Task: estimate the GGA-PBEsol result for CsSiS3 (space group P-1, no. 2).
Answer: average electron effective mass 0.88 m0

Task: estimate the vdW-DF-cx result for LaPtBiO6 (space group P312, no. 149).
Answer: average electron effective mass 0.98 m0

Task: estimate the r²SCAN result for Tl2Ga2S2TeSe (space group Pm) (remark: doubtful: it relaxed to a cell whose proportions differ from the given one's by over 8%).
Answer: average electron effective mass 0.36 m0

Q: What does LDA give for CsZnBiBr6 (space group P312, no. 149) (remark: doubtful)?
A: The average electron effective mass is 0.78 m0.

Q: What does GGA-PBEsol give for Zr2CN4 (space group P-3m1, no. 164)?
A: The average electron effective mass is 0.79 m0.

Q: What does HSE give for Fr3CsAt4 (space group Im-3m, no. 229)?
A: The average electron effective mass is 0.22 m0.

Task: estimate the BEEF-vdW result for ordered Mg0.8Zn0.2S0.4Te0.4Se0.2 (space group Cm, no. 8).
Answer: average electron effective mass 0.20 m0

Task: estimate the SOGGA11 result for Be2CdZn2Se5 (space group R3m).
Answer: average electron effective mass 0.15 m0

Q: What does r²SCAN give for ordered Ga0.8Al0.2Sb0.2As0.8 (space group R3m, no. 160) (remark: doubtful: the gap is so narrow that the bands may be inverted)?
A: The average electron effective mass is 0.05 m0.

Task: estimate the HSE result for ordered AlP0.75As0.25 (space group P-4m2, no. 115).
Answer: average electron effective mass 0.30 m0

Q: What does r²SCAN give for BeCdZn2S4 (space group Cm, no. 8)?
A: The average electron effective mass is 0.22 m0.

Task: estimate the r²SCAN result for ZnInGaTe2S2 (space group P1, no. 1).
Answer: average electron effective mass 0.17 m0

Task: estimate the HLE16 result for CdInGaSiO6 (space group R3).
Answer: average electron effective mass 0.30 m0

Task: estimate the HISS result for La2In3AgS8 (space group Imm2, no. 44).
Answer: average electron effective mass 0.19 m0

Q: What does GGA-PBEsol give for Cs2SrZn2SeS3 (space group Cm)?
A: The average electron effective mass is 0.27 m0.

Q: What does HSE give for Cs2NaAsBr2Cl4 (space group I4/mmm)?
A: The average electron effective mass is 0.50 m0.

Q: What does GGA-PBEsol give for SrMgAsCl (space group R3m, no. 160)?
A: The average electron effective mass is 0.21 m0.

Task: estimate the GGA-PBEsol result for ordered AgAlS0.5Se1.5 (space group C2, no. 5).
Answer: average electron effective mass 0.15 m0

Task: estimate the rVV10 result for ordered GaBr2I0.5Cl0.5 (space group Cm, no. 8).
Answer: average electron effective mass 0.89 m0

Task: estimate the HISS result for Zn2TiGeO6 (space group R3).
Answer: average electron effective mass 1.51 m0

Q: What does vdW-DF3-opt2 give for Be6S5O (space group P31m)?
A: The average electron effective mass is 0.51 m0.

Q: What does r²SCAN give for LuBiV2O8 (space group I-4) (remark: doubtful)?
A: The average electron effective mass is 2.40 m0.

Task: estimate the GGA-PBEsol result for Cd5HgS4Se2 (space group P3m1).
Answer: average electron effective mass 0.06 m0

Q: What does LDA give for Al4Ga2Sb5As (space group R3, no. 146)?
A: The average electron effective mass is 0.14 m0.